HSE06-D3(BJ)//r2SCAN+rVV10 predicts that the reaction O-H* + Ru(acac)2(CO)2 → O-Ru(acac)(CO)2* + Hacac (Ru(acac)2(CO)2 = bis(acetylacetonato)dicarbonylruthenium) at a full inhibitor layer of bis(dimethylamino)dimethylsilane (bound by SiMe2(NMe2)2 + H* → SiC4H12N* + C2H7N; 2.1 per nm²), less one molecule per cell, on amorphous SiO2 with 4.1 OH per nm² (1.45 nm² cell) (remark: not checked against measurements; one patch of a glass that a learned potential made; the reference layer relaxed to a lower form; the slab has a lower form) has a ΔE‡ relative to the separated reactants of 0.58 eV, an activation barrier from the adsorbed state of 1.76 eV, a change in transition-state energy due to the inhibitor (inhibited − uninhibited, most favorable site on each) of 0.98 eV, a reaction energy to the adsorbed products, relative to the separated reactants of 0.02 eV and an overall reaction energy, separated reactants to separated products of 0.84 eV.